Calculated properties

SiOCH model surface of methylated a-SiO$_2$ (2.8 Si-CH$_3$/nm², 1.4 OH/nm²), RuO4 adsorbed on a full inhibitor layer of (dimethylamino)trimethylsilane (bound by SiMe3(NMe2) + H* → SiC3H9* + C2H7N; 0.7 per nm²), supercell area of 1.45 nm² by ωB97M-V//r2SCAN+rVV10 (remark: not checked against measurements; one patch of a glass that a learned potential made; the slab may have a lower form) → molecular adsorption energy (negative if bound) -0.58 eV